Computed values

Within LC-ωPBE-D3(BJ)/SMD//B3LYP-D4 with no outer waters and a literature proton hydration energy, the conversion of aqueous [Hf(C<sub>4</sub>H<sub>4</sub>O<sub>6</sub>)(H<sub>2</sub>O)<sub>6</sub>]²⁺ to [Hf(C<sub>4</sub>H<sub>3</sub>O<sub>6</sub>)(H<sub>2</sub>O)<sub>5</sub>]⁺ and H⁺ accompanied by loss of one H<sub>2</sub>O (ligand, in any protonation state: L-tartrate) (remark: the same calculation in ωB97M-V/SMD missed its lab check; the method's mean absolute error on like measurements is 4.1 log units) is found to have a pKa value at 25 °C of -3.2. Within RPBE//r2SCAN+rVV10, the etch step (*O)SiCl3 + Cl2(g) → *OCl + SiCl4(g) (Cl2 breaking the last Si-O back bond; once the site has reacted with 2 HCl) on hydroxylated α-cristobalite SiO<sub>2</sub>(101) (4.9 OH/nm², single silanols) (1.63 nm² surface cell) (remark: r2SCAN+rVV10 missed its lab check on barriers; a lower path may exist) is found to have an E<sub>a</sub> (from the adsorbed state) of 2.65 eV, a transition state energy E<sub>TS</sub> referenced to the free reactants of 2.81 eV, a reverse activation barrier with respect to the adsorbed final state of 1.79 eV and a ΔE<sub>overall</sub> (maximum of later-state minus earlier-state energy, incl. desorption) of 2.81 eV. The recoil ejection of TiO from the surface of O-substituted TiN(100) (8.4 O per nm² on N sites), initially bare (single trajectory, E<sub>recoil</sub> = 10.32 eV, TiO with its bridging ligands kicked collectively along the outward normal, 2 Ti–N + 2 Ti–O + 4 O–Ti bonds to the surface, Ti depth 0.36 Å below the top atom, cell area 0.71 nm², 0 K) was studied in r2SCAN molecular dynamics, where its potential energy gained by the system at time 9.54 fs equals 1.20 eV, its potential energy gained by the system at time 20.12 fs equals 2.80 eV, its potential energy gained by the system at time 31.69 fs equals 4.14 eV, its potential energy gained by the system at time 44.69 fs equals 5.48 eV, its potential energy gained by the system at time 62.43 fs equals 6.83 eV and its potential energy gained by the system at time 82.05 fs equals 7.77 eV. Ru<sub>24</sub>W<sub>36</sub>C<sub>40</sub> with an amorphous structure (quenched from the melt, no thermal motion) was studied in r2SCAN + Kubo-Greenwood on PBEsol geometries (remark: this method missed its lab check on glasses; some light atoms bonded to each other; not fully relaxed; a learned potential made the glass), where its resistivity at 0 K equals 178 μΩ cm.